{"formula": "NH₂/NH-terminated β-Si₃N₄(0001) (6.0 NH₂ nm⁻², 6.0 NH nm⁻²)", "case": "reaction N-H* + Mn(iPr-amd)2 → N-Mn(iPr-amd)* + HiPr-amd (first ligand exchange; iPr-amd = N,N'-diisopropylacetamidinato), periodic surface cell, 1.50 nm²", "xc": "r2SCAN+rVV10", "remark": "this method missed its lab check on barriers; a higher saddle may lie on the way", "activation barrier from the adsorbed state [eV]": 0.44, "E_TS relative to separated reactants [eV]": -0.59, "reverse activation barrier measured from the adsorbed final state [eV]": 0.15, "overall activation energy, largest rise from any state to a later one, with desorption included [eV]": 1.26}
{"formula": "Al(N(CH₃)₂)Cl* decomposition to AlCl* and N(CH₃)₂* on the Al termination of NiAl(100)", "xc": "optB88-vdW//rev-vdW-DF2", "remark": "the same calculation in rev-vdW-DF2 missed its lab check", "activation barrier relative to the adsorbed reactant [eV]": 0.81}
{"formula": "hydroxylated anatase TiO₂(001), OH_t density = 4.7 nm⁻² (t = terminal)", "case": "reaction OH* + H2S → SH* + H2O (surface group's replacement), periodic surface cell, 1.28 nm²", "xc": "transition-state theory on ωB97M-V//r2SCAN+rVV10", "remark": "not checked against measurements; the products lie above the transition state", "common logarithm of the barrier-crossing frequency per free site, in s⁻¹, from the gas at 1 Torr and 100 °C": -4.4, "common logarithm of the barrier-crossing frequency per free site, in s⁻¹, from the gas at 1 Torr and 200 °C": -3.1, "common logarithm of the barrier-crossing frequency per free site, in s⁻¹, from the gas at 1 Torr and 300 °C": -2.1, "common logarithm of the barrier-crossing frequency per free site, in s⁻¹, from the gas at 1 Torr and 400 °C": -1.5, "log10 of the surface reaction rate constant in s⁻¹, starting from the adsorbed state, at 100 °C": 1.3, "log10 of the surface reaction rate constant in s⁻¹, starting from the adsorbed state, at 200 °C": 3.6}
{"formula": "ordered Hf₀.₅Zr₀.₅O₂", "sg": "Pc", "case": "lanthanum at the hafnium position complexed with yttrium at the zirconium position, polar orthorhombic phase, Hf and Zr in alternate (001) planes, charge -1, spin 1/2, about C1 symmetry, nucleus: Hf with 7 O at 2.02 to 2.22 Å, 2.2 Å from the atom with the most spin", "xc": "DD-PBE0 on HSE06 geometries", "remark": "this charge is never the stable one; the defect's images may have set the spin's place", "N↑ − N↓ in the atom's Voronoi cell [electrons]": -0.017}
{"formula": "2H-molybdenum ditelluride", "sg": "P6₃/mmc", "case": "chromium at the molybdenum position", "xc": "DD-RSH-CAM", "remark": "this charge state isn't settled", "shortest Cr–Te separation, defect charge 0 [Å]": 2.70, "off-center distance of the Cr dopant, charge state 0 [Å]": 0.07, "shortest Cr–Te separation, defect charge -1 [Å]": 2.70, "off-center distance of the Cr dopant, charge state -1 [Å]": 0.09, "shortest Cr–Te separation, defect charge -2 [Å]": 2.70, "off-center distance of the Cr dopant, charge state -2 [Å]": 0.16}
{"formula": "the gas-phase protolysis TaH3Cp2 + HCl → TaH3CpCl + CpH", "xc": "ωB97X-D3(BJ)", "entropy of reaction at 298 K and 1 bar [J/(mol K)]": 57.5, "ΔZPVE from reactants to products [kJ mol⁻¹]": 3.0}
{"formula": "triethylgallium adsorbed on clean Ni(111)", "case": "coverage 1.20 per nm², reacted: split into GaC2H5 (on Ni) and 2 × C2H5 (on Ni), 2 Ga-C bonds opened", "xc": "rev-vdW-DF2", "remark": "the same calculation in r2SCAN+rVV10 missed its lab check; other products may be lower", "adsorption energy with surface reaction, referenced to the gas-phase molecule (exothermic negative) [eV]": -2.55}
{"formula": "fluorinated (110) surface of rutile SnO₂ bearing 9.3 F atoms per nm²", "case": "reaction Sn(OCH3)2* + F* + CH3OH(g) → Sn(OCH3)3* + HF(g) at a top Sn atom (originally bonded to 5 O and 1 F), 1.29 nm^2 surface supercell", "xc": "HSE06-D3(BJ)//r2SCAN+rVV10", "remark": "not checked against measurements; a state may be metastable; sensitive to the slab's thickness; the last uptake includes an O atom's return to its site", "ligand uptake energy (negative = exothermic) [eV]": 1.32}